According to DFT (r2SCAN), Mg₃Nb₂O₈ (C2/m, #12) has a density ρ of 4.21 g/cm³, an energy relative to competing phases of 47 meV/atom and an E_coh of 6.08 eV/atom.
According to the study of adsorption in HSE06+D4 (starting from r2SCAN+rVV10's structures), a Cs₂UF₇(100) slab (P2₁/c, #14) has a CO adsorption energy (HSE06+D4) of -0.17 eV.
At the DFT (r2SCAN) level, Al₄SnC₄ (P6₃mc, #186) shows a bulk modulus B of 163 GPa.
At the DFT (r2SCAN) level, a neutral Be vacancy in Na2BeB2O5 (C2/c) shows a change in net magnetic moment per vacancy of 0.00 Bohr magnetons.
At the DFT (r2SCAN) level, a ZrGe₇Si₁₆S₄₈(201) slab (C2, #5) (remark: perhaps lowered by a distortion) shows a surface formation energy of 0.4 J/m^2.
According to DFT (r2SCAN), a β-Sn(112) slab (I4₁/amd, #141) (remark: perhaps lowered by a distortion) has a surface formation energy of 0.5 J/m^2. In the lab, Sn (I41/amd) shows a mean surface energy of 0.673 J/m² (at melting point, in vacuum, zero creep).
According to G0W0 with spin-orbit coupling, LuWN₃ (C2/c, #15) has a calculated band gap Eg of 3.2 eV.
According to G0W0@r2SCAN (with r2SCAN's spin-orbit coupling added), Pb2SnO4 (P42/mbc) has a calculated lowest direct energy gap at the G0W0 level including spin–orbit interaction of 3.70 eV and a smallest vertical gap minus band gap by single-shot GW including spin-orbit effects of 0.06 eV.